Computed values

Formula  Space group  Case  Functional  Remark  Result  measured
Cu$_{2}$SnCl$_{6}$  R3, rhombohedral  -  r²SCAN+rVV10  -  effective mass of electrons 0.51 m₀  -
PuZnPd  Imma, orthorhombic  -  PBEsol  -  ρ 12.89 g/cm^3; ⟨d$_{NN}$⟩ 2.774 Å; unit cell dimension a 5.202 Å; b lattice parameter 5.522 Å; c-axis length 7.459 Å; average distance from Zn to its 6 nearest neighbors 2.640 Å  -
L10 NbIr  -  substitutional Y impurity at the Ir site, 1 in 16  r²SCAN-L  doubtful: it includes the strain energy of another functional's geometry  substitution energy 2.32 eV  -
WMoGeSi$_{3}$  P4/mmm, tetragonal  neutral vacant Si site (next to 1 Ge, 4 Mo, 4 Si and 1 W), 48-atom cell  r²SCAN  -  mean outward relaxation of the nearest neighbours around the defect -0.019 Å; maximum change in position of a host atom 0.163 Å  -
LuLi$_{4}$Ag  P6/mmm, hexagonal  -  SOGGA  -  volume 18.6 A^3/atom  -
MgInBi  Pnma  neutral Bi-on-In antisite, 24-atom cell  r²SCAN  -  mean outward relaxation of the nearest neighbours around the defect -0.003 Å; maximum change in position of a host atom 0.187 Å  -
OsRu$_{8}$As$_{6}$  R$\bar{3}$, rhombohedral  -  LDA  -  electronic DOS in a window of about ±0.4 eV centered on the Fermi energy 0.724 states/eV per atom  -
CsRbHOCl  Cm  (010) surface, 10.8 Å film  r²SCAN+D4  -  surface energy 0.42 J/m^2  -
(11$\bar{2}$0) Ti$_{3}$NbC$_{2}$N$_{2}$ surface  R3m, rhombohedral  4.6 Å film  r²SCAN+rVV10  doubtful: it includes the strain energy of another functional's geometry  surface energy 3.63 J/m^2  -
(100) In$_{3}$BiTe$_{4}$ surface  I4/mmm, tetragonal  6.2 Å film  PET-MAD-S 1.6 (machine-learned potential)  -  surface energy 0.18 J/m^2  -
bixbyite In$_{2}$O$_{3}$  -  substitutional Pb impurity at the In site (site 1 of 2), 1 in 16  r²SCAN  -  unit cell dimension a 10.21 Å; mean dopant-site bond length (CN = 6) 2.273 Å; ΔV/V (per-atom volumes) 1.497 %  -
LiYW2O8  P2/c  neutral O vacancy (site 4 of 4), 48-atom cell  r²SCAN+D3(BJ)  -  computed widest gap in the density of states around E$_{F}$ 2.811 eV; computed energy of the lowest unoccupied state relative to the highest occupied state 1.249 eV  -
theta-Al2O3  C2/m  Re substituting for Al (4-fold site), 1 in 12  HSE06  -  computed widest gap in the density of states around E$_{F}$ 2.924 eV; computed energy of the lowest unoccupied state relative to the highest occupied state 2.924 eV; net spin magnetic moment per cell 2 Bohr magnetons  undoped Al2O3 (θ, C2/m): band gap 7.4 eV
B$_{2}$CSe  I$\bar{4}$2d, tetragonal  -  DD-r²SCANH  -  median energy of optical transitions 7.634 eV  -
RuIr8  -  (110) film, about 12 Å thick ({100} on the underlying cubic axes), with Ni for the outermost Ir  HSE06  -  electronic DOS in a window of about ±0.2 eV centered on the Fermi energy 0.735 states/eV per atom  -
Pt2NiCu9  P-3m1  Pd substituting for Pt, 1 in 6  HSE06  -  substitution energy 0.12 eV  -
(110) full-Heusler Sr$_{2}$AuBi surface  -  5.6 Å film  r²SCAN+SOC  doubtful: it includes the strain energy of another functional's geometry  surface energy 0.52 J/m^2  -
RuCu$_{3}$Zn$_{4}$  P4/mmm, tetragonal  neutral Ru on the Cu site (site 3 of 3), 32-atom cell  PBEsol  -  electronic DOS in a window of about ±0.4 eV centered on the Fermi energy 0.396 states/eV per atom  -
Ta$_{2}$Sn$_{3}$S$_{2}$Se$_{8}$  P3m1, trigonal  neutral vacant Se site (site 6 of 8), 45-atom cell, from the pure elements  r²SCAN+D3(BJ)  -  formation energy E$_{f}$ 1.58 eV  -
ScInSe2  R3m  (11-20) surface, 5.7 Å film  HISS+SOC  -  E$_{vac}$ − E$_{VBM}$ 5.26 eV  -
Ti$_{2}$TaNbAl$_{12}$  P4/mmm, tetragonal  substitutional Hg impurity at the Al site (next to 8 Al and 4 Nb), 8.33% Hg  PBEsol  -  electronic DOS in a window of about ±0.4 eV centered on the Fermi energy 0.427 states/eV per atom  -
Ti13Co2  P-1  neutral Ti vacancy (site 2 of 7), 30-atom cell  r²SCAN+rVV10  -  electronic DOS in a window of about ±0.4 eV centered on the Fermi energy 1.232 states/eV per atom  -
NbRuCo$_{4}$  F$\bar{4}$3m, cubic  substitutional Ta impurity at the Nb site, 1 in 4  PET-OMat-S (machine-learned potential)  -  substitution energy -0.26 eV  -
ZrTiN$_{2}$  P$\bar{3}$m1, trigonal  -  PBEsol  -  formation energy from the elements -1.88 eV per atom  -